Simulation summary

r2SCAN+rVV10 gives a Pb adatom on Al(100) a distance to the nearest Al atom (at its lowest site) of 2.92 Å, a height above the clean surface's outermost atom (at its lowest site) of 2.08 Å and a magnitude of its Hirshfeld spin moment (at its lowest site) of 0.00 μB.